| formula | space group | system | method | remark | eQV_zz/h for ⁶¹Ni [MHz] |
|---|---|---|---|---|---|
| AlN | - | Ni atom occupying an Al lattice site, charge 0, spin 3/2, about C3v symmetry, nucleus: Ni with 4 N at 1.93 to 1.95 Å, part of the defect and with the most spin | r²SCAN on HSE06 geometries | not checked against measurements | -3.73 |
| zinc-blende SiGe | - | Ni atom occupying a Si lattice site, an ordered alloy, charge -2, spin 1, about C3v symmetry, nucleus: Ni with 4 Ge at 2.33 Å, part of the defect and with the most spin | DD-PBE0 on HSE06 geometries | not checked against measurements | -35.9 |
| BN | F-43m, #216 | Ni atom occupying a B lattice site, charge -1, spin 1, about Cs symmetry, nucleus: Ni with 4 N at 1.81 to 1.82 Å, part of the defect and with the most spin | DD-PBE0 on HSE06 geometries | not checked against measurements | -61.9 |